## Gd2W3O12 (Pbcn)
HSE results
calculated bandgap energy: 6.19 eV